compound, space group, case, theory, remark, result
Sr₂AlGeBi, No. 11, -, PET-OMAD-S (machine-learned potential), -, compression modulus 30 GPa
CrTi2NbN4, R3m, "neutral N vacancy (next to 6 Ti), 32-atom cell", r2SCAN, doubtful, total spin moment per cell 9.943 Bohr magnetons
Hf₂Ti₂Se₇Te, No. 6, "ultrathin sheet, layer count 1", rVV10, -, electronic DOS in a window of about ±0.2 eV centered on the Fermi energy 0.311 states/eV per atom
MgCdZnSe₃, No. 156, -, r²SCAN0, -, calculated largest gap near EF 3.016 eV; calculated energy of the lowest unoccupied state relative to the highest occupied state 3.016 eV
Mn₂Ga₂Ge, No. 164, -, vdW-DF-cx, -, electronic DOS in a window of about ±0.4 eV centered on the Fermi energy 0.660 states/eV per atom; DOS spin polarization near EF 1.14 %; maximum spin magnetic moment on a single atom 2.186 Bohr magnetons
YZrZn, No. 63, "neutral Arᵢ, 36-atom simulation cell", r2SCAN, -, electronic DOS in a window of about ±0.4 eV centered on the Fermi energy 0.701 states/eV per atom
TaNb₅C₃, No. 146, "Mo_Ta, 1 of 4 replaced", PBEsol, -, electronic DOS in a window of about ±0.4 eV centered on the Fermi energy 0.473 states/eV per atom
(11-20)-oriented Cd₃S₂Te surface, No. 156, 8.5 Å thick film, PET-OMat-S (machine-learned potential), -, γ_surf 0.21 J m⁻²
KCaBrI₂, No. 11, -, r2SCAN, -, lattice parameter a 8.966 Å; unit cell dimension b 4.642 Å; cell length c 10.26 Å; crystallographic density Dx 3.273 g/cm^3; ⟨dNN⟩ 3.026 Å; cell angle beta (conventional cell) 101.2 °
Ta₆RhSb, No. 115, -, HSE06, -, electronic DOS in a window of about ±0.4 eV centered on the Fermi energy 0.546 states/eV per atom
(010)-oriented InGa₂AsSb₂ surface, No. 8, 6.5 Å thick film, GAM, doubtful: it includes the strain energy of another functional's geometry, γ_surf 0.35 J m⁻²
(11-20)-oriented Fe₂Si surface, No. 164, 3.9 Å thick film, PBEsol, -, ⟨dNN⟩ 2.391 Å; film thickness (nucleus to nucleus) 2.319 Å; minimum atomic pair distance r_min 2.385 Å